Computed values

compound, space group, case, method, remark, result
CsRb3K2As2, P3m1, at 2 GPa, PET-OMAD-S (machine-learned potential), without LO-TO splitting, highest Γ-point phonon frequency 154 1/cm
W3Ge, Pm-3n, on the lattice of Cr3Ge, SevenNet-l3i5 (machine-learned potential), -, min. optical phonon freq. at Γ (imag. as negative) 113.0 1/cm